First-principles data

| Compound | System | Functional | Energy relative to the unstrained cell [meV/atom] | Uniaxial stress, positive in tension [GPa] |
|---|---|---|---|---|
| hexagonal mercuric oxide | uniaxial strain ∥ [11-20]: +2% | rev-vdW-DF2 | 0.623 | 0.742 |